Q: What does r²SCAN+D3(BJ) give for MgLa2SiO6 (space group R-3, no. 148)?
A: The hole eff. mass (directional harmonic avg.) is 1.784 mₑ.

Task: estimate the r²SCAN+D3(BJ) result for CN2OS2 (space group P2_12_12_1, no. 19) (remark: doubtful).
Answer: hole eff. mass (directional harmonic avg.) 5.670 mₑ

Q: What does TASK give for ordered CsLi2As0.5Sb0.5 (space group Pmm2, no. 25) (remark: doubtful)?
A: The hole eff. mass (directional harmonic avg.) is 0.519 mₑ.

Q: What does r2SCAN meta-GGA give for half-Heusler HfIrSb?
A: The hole eff. mass (directional harmonic avg.) is 0.286 mₑ, the arithmetic mean of the Voigt and Reuss shear moduli is 79.37 GPa, the VRH-averaged elastic modulus E is 206.3 GPa, the elastic stiffness constant C11 is 269.0 GPa and the elastic stiffness constant C12 is 123.1 GPa.

Task: estimate the r²SCAN+D3(BJ) result for BaAs2O4 (space group R-3m).
Answer: hole eff. mass (directional harmonic avg.) 0.954 mₑ

Task: estimate the DFT-LDA result for Bi2VSbO8 (space group I-4, no. 82).
Answer: hole eff. mass (directional harmonic avg.) 1.198 mₑ

Task: estimate the SG4 result for ordered Cd0.2Zn0.8Te (space group Imm2, no. 44).
Answer: hole eff. mass (directional harmonic avg.) 0.210 mₑ

Task: estimate the r²SCAN+SOC result for Fr2Ag3Cl5 (space group C2/m, no. 12) (remark: doubtful).
Answer: hole eff. mass (directional harmonic avg.) 2.292 mₑ

Task: estimate the DFT-LDA result for Li2YLuS4 (space group I-4m2, no. 119).
Answer: hole eff. mass (directional harmonic avg.) 0.516 mₑ

Q: What does r²SCAN+D3(BJ)-ATM give for ordered Cd0.75Zn0.25Se0.25Te0.75 (space group R3m, no. 160)?
A: The hole eff. mass (directional harmonic avg.) is 0.241 mₑ.

Task: estimate the r2SCAN meta-GGA result for FeAsF6 (space group R-3, no. 148) (remark: not the ground state).
Answer: hole eff. mass (directional harmonic avg.) 1.000 mₑ and maximum local spin moment 4.155 μ_B

Q: What does DFT (PBEsol) give for Ca3Cd2Se4Te (space group Cm) (remark: doubtful)?
A: The hole eff. mass (directional harmonic avg.) is 0.381 mₑ.

Task: estimate the DFT (PBEsol) result for BaSrHfS4 (space group P2_1/m, no. 11).
Answer: hole eff. mass (directional harmonic avg.) 1.255 mₑ

Q: What does DFT (PBEsol) give for ordered Rb0.5K0.5MgSb (space group P4mm, no. 99) (remark: doubtful)?
A: The hole eff. mass (directional harmonic avg.) is 0.492 mₑ.

Q: What does MVS give for RbPbSbCl6 (space group P312, no. 149)?
A: The hole eff. mass (directional harmonic avg.) is 3.355 mₑ.

Task: estimate the r²SCAN+D3(BJ) result for ordered Cd0.25Hg0.75O (space group Pm, no. 6).
Answer: hole eff. mass (directional harmonic avg.) 1.079 mₑ, arithmetic mean of the Voigt and Reuss shear moduli 15.20 GPa, VRH-averaged elastic modulus E 42.31 GPa, largest normal-mode wavenumber at the simulation cell's Brillouin-zone center 585.9 1/cm and Hill-averaged Poisson ratio 0.392